DFT results

formula & symmetry & case & functional & remark & result \\
\hline
w-AlN & - & H_i–Mg_Al center, total magnetization (μB): 1 for q = -1, 0 for q = -2 & r²SCAN & one charge is never the lowest (negative U); the pair isn't bound at some charges; from an extrapolated curve; such barriers missed their lab check, and real ones can be far lower & classical capture barrier from the configuration-coordinate curves (hole capture at charge -2) 0.69 eV \\
low quartz (SiO2) & - & H_i–V_Si center, total magnetization (μB): 0 for q = -1, 1 for q = -2 & r²SCAN & a lower electronic state was found; one charge is never the lowest (negative U); one vibration describes it poorly; such barriers missed their lab check, and real ones can be far lower & classical capture barrier from the configuration-coordinate curves (electron capture at charge -1) 0.11 eV \\
beta-Ga2O3 & - & vanadium substituting for gallium, Ga sublattice position coordinated by 4 O atoms, mean separation 1.84 Å, total spin magnetization 0 μB (charge state +2), 1 μB (charge state +1), metastable state of the +1 defect & HSE06 & such barriers missed their lab check, and real ones can be far lower & classical capture barrier from the configuration-coordinate curves (electron capture at charge +2) 0.18 eV; Marcus capture barrier (electron capture at charge +2) 0.19 eV \\
monoclinic HfO2 & P21/c & Si on Hf's site next to W on Hf's site, net spin 1 μB at charge -1 and 2 μB at charge -2, in a metastable form at charge -2 & DD-r2SCAN & may be a broken-symmetry spin state; such barriers missed their lab check, and real ones can be far lower & classical capture barrier from the configuration-coordinate curves (electron capture at charge -1) 0.01 eV; Marcus capture barrier (electron capture at charge -1) 0.02 eV \\
diamond cubic Si & - & Cr_i–Au_Si center, total magnetization (μB): 2 for q = +1, 3 for q = 0 & HSE06 & may be a broken-symmetry spin state; from an extrapolated curve; such barriers missed their lab check, and real ones can be far lower & classical capture barrier from the configuration-coordinate curves (electron capture at charge +1) 1.90 eV \\
α-Ge & - & Ga_Ge–Al_Ge center, total magnetization (μB): 1 for q = -1, 0 for q = -2 & DD-r2SCAN & the pair isn't bound at some charges; from an extrapolated curve; such barriers missed their lab check, and real ones can be far lower & classical capture barrier from the configuration-coordinate curves (hole capture at charge -2) 0.43 eV \\
InGaZnO4 & P2/m, #10 & N_O–Li_Zn center, with an ordered cation distribution, O site with local environment 2 Ga + 2 Zn, mean neighbour distance 1.99 Å, net spin moment 1 μB when the charge is +3 and 2 μB when it is +2, in a metastable geometry when it is +2 & HISS & one charge is never the lowest (negative U); such barriers missed their lab check, and real ones can be far lower & classical capture barrier from the configuration-coordinate curves (hole capture at charge +2) 0.42 eV \\
zinc blende AlAs & - & Al_As center, total magnetization (μB): 2 for q = 0, 1 for q = -1 & r²SCAN & from an extrapolated curve; such barriers missed their lab check, and real ones can be far lower & classical capture barrier from the configuration-coordinate curves (electron capture at charge 0) 0.38 eV; classical capture barrier from the configuration-coordinate curves (hole capture at charge -1) 0.50 eV \\
beta-Si3N4 & P63/m & C on Si's site next to a vacancy of N, on the N site with 3 Si neighbours at a mean 1.74 Å, net spin 1 μB at charge -2 and 0 μB at charge -3, in a metastable form at charge -2 & HSE06 & it has rearranged away from the named sites; the same atoms are lower as another defect; such barriers missed their lab check, and real ones can be far lower & classical capture barrier from the configuration-coordinate curves (electron capture at charge -2) 0.54 eV; Marcus capture barrier (electron capture at charge -2) 0.17 eV; Marcus capture barrier (hole capture at charge -3) 1.51 eV \\
rhombohedral LaAlO3 & R-3c & Mn on Al's site, net spin 4 μB at charge 0 and 5 μB at charge -1 & r²SCAN & such barriers missed their lab check, and real ones can be far lower & classical capture barrier from the configuration-coordinate curves (electron capture at charge 0) 0.00 eV; Marcus capture barrier (electron capture at charge 0) 0.00 eV; Marcus capture barrier (hole capture at charge -1) 0.69 eV \\
rutile TiO2 & P42/mnm & Ir on Ti's site, net spin 0 μB at charge -1 and 1 μB at charge -2 & DD-r2SCAN & depends on the cell's size; the host also self-traps holes; such barriers missed their lab check, and real ones can be far lower & classical capture barrier from the configuration-coordinate curves (hole capture at charge -2) 1.91 eV \\